DFT results

formula, symmetry, case, functional, remark, result
Pd2Au2Bi, -, "thin film exposing the (100) face, film thickness ~14 Å, plane indexed on the ordered lattice, Pt replacing the outermost Au atoms", GGA-PBEsol, "doubtful: the cells may differ in a second way, such as a distortion that only some of them made, so their differences needn't come from the stated change", work function 4.58 eV
rhombohedral Cu2SnCl6, "R-3, #148", "two-dimensional (2D) nanosheet, number of layers: 2", r2SCAN+D3(BJ), -, electron affinity 5.05 eV